{"formula": "BaLa2Co", "sg": "P-3m1", "xc": "MACE-MPA-0 (machine-learned potential)", "compression modulus [GPa]": 20}
{"formula": "Fe2Pd8Al", "sg": "C2/m, No. 12", "xc": "EAM (force field)", "compression modulus [GPa]": 175}
{"formula": "Ti12Al3CdP2", "sg": "P-6, No. 174", "xc": "PET-OMat-S (machine-learned potential)", "compression modulus [GPa]": 118}
{"formula": "MgAsTe2Br", "sg": "C2/m, No. 12", "xc": "MACE-MPA-0 (machine-learned potential)", "compression modulus [GPa]": 14}
{"formula": "Ba5Sr4Mg", "sg": "P4/mmm, No. 123", "xc": "DFT-PBEsol", "compression modulus [GPa]": 11}
{"formula": "Ca2Ag3In2", "sg": "C2/m, No. 12", "xc": "PET-OMAD-S (machine-learned potential)", "compression modulus [GPa]": 53}
{"formula": "RhPtGe", "sg": "F-43m, No. 216", "xc": "DFT-r2SCAN", "compression modulus [GPa]": 205}
{"formula": "TaPt4Zn3", "sg": "P4/mmm, No. 123", "xc": "PET-MAD-S 1.6 (machine-learned potential)", "compression modulus [GPa]": 176}
{"formula": "SbAlO3", "sg": "R3m, No. 160", "xc": "DFT-r2SCAN", "compression modulus [GPa]": 118}
{"formula": "MoWCo3Pt4", "sg": "Cm", "xc": "DFT-r2SCAN", "remark": "doubtful", "compression modulus [GPa]": 254}
{"formula": "Hf4ZrS4Se6", "sg": "Cm, No. 8", "xc": "PET-OMat-S+D3(BJ) (machine-learned potential)", "compression modulus [GPa]": 40}
{"formula": "Hf2WAl3", "sg": "R-3m, No. 166", "xc": "DFT-PBEsol", "compression modulus [GPa]": 151}
{"formula": "FePd8CuNi", "sg": "Cm, No. 8", "xc": "PET-OMat-S (machine-learned potential)", "compression modulus [GPa]": 140}
{"formula": "Yb2H2BrCl", "sg": "P4mm, No. 99", "xc": "DFT-r2SCAN", "compression modulus [GPa]": 30}
{"formula": "MnFe3", "sg": "P63/mmc, No. 194", "xc": "DFT-PBEsol", "remark": "doubtful", "compression modulus [GPa]": 244}
{"formula": "NbMo", "sg": "Pm-3m, No. 221", "xc": "PET-OMAD-S (machine-learned potential)", "compression modulus [GPa]": 201}
{"formula": "CsNaSb", "sg": "I4/mmm, No. 139", "xc": "PET-MAD-S 1.6 (machine-learned potential)", "compression modulus [GPa]": 13}
{"formula": "Sr2Ag2Ga", "sg": "C2/c, No. 15", "xc": "DFT-PBEsol", "compression modulus [GPa]": 42}
{"formula": "BaZn2Al4Ga", "sg": "Immm", "xc": "PET-MAD-S 1.6 (machine-learned potential)", "compression modulus [GPa]": 61}
{"formula": "Co2Ni", "sg": "I4/mmm, No. 139", "xc": "PET-OMat-S (machine-learned potential)", "compression modulus [GPa]": 174}
{"formula": "RuPd3Si4", "sg": "Pm, No. 6", "xc": "PET-MAD-S 1.6 (machine-learned potential)", "compression modulus [GPa]": 157}
{"formula": "Sc2V3O8", "sg": "C2/m, No. 12", "xc": "MACE-MPA-0 (machine-learned potential)", "compression modulus [GPa]": 166}
{"formula": "Co3Ni", "sg": "I4/mmm, No. 139", "xc": "SevenNet-l3i5 (machine-learned potential)", "compression modulus [GPa]": 190}
{"formula": "MoReS3Te", "sg": "Pmn21, No. 31", "xc": "rVV10", "compression modulus [GPa]": 48}
{"formula": "VSeSH", "sg": "Pm, No. 6", "xc": "MACE-MPA-0+D3(BJ) (machine-learned potential)", "compression modulus [GPa]": 43}
{"formula": "MnPt5Ni6", "sg": "Cmmm", "xc": "DFT-PBEsol", "compression modulus [GPa]": 208}
{"formula": "NaCaCoH6", "sg": "F-43m, No. 216", "xc": "SevenNet-0 (machine-learned potential)", "compression modulus [GPa]": 36}
{"formula": "LuNiIn2", "sg": "Cmcm, No. 63", "xc": "DFT-HSE06", "compression modulus [GPa]": 90}
{"formula": "Cu2ZnSiS3Se", "sg": "Cm, No. 8", "xc": "DFT-PBEsol", "compression modulus [GPa]": 87}
{"formula": "Mg2Hf2Ti", "sg": "I4/mmm, No. 139", "xc": "DFT-PBEsol", "compression modulus [GPa]": 72}
{"formula": "SrPdGa4", "sg": "Cmcm, No. 63", "xc": "DFT-PBEsol", "compression modulus [GPa]": 68}
{"formula": "Y10CdAg", "sg": "I4/mmm, No. 139", "xc": "DFT-HSE06", "compression modulus [GPa]": 39}